DFT results

According to DFT (LDA), Cu4CoNiSn2 (C2/m) (2 + 2 superlattice) has a V/N of 12.9 Å^3/atom.